Computed values

compound; space group; case; method; remark; ΔQ in the one-dimensional configuration coordinate diagram (-1/-2) [amu^½ Å]; maximum ionic displacement between the -1 and -2 charge states [angstrom]
monoclinic hafnium oxide; P2_1/c; H(i)-F(i) associate, net spin moment: 1 μB for charge -1, 0 μB for charge -2, metastable defect configuration for charge -2; r²SCAN; "one charge is never the lowest (negative U); the pair isn't bound at some charges; one charge would lose its carrier to a band"; 1.70; 0.12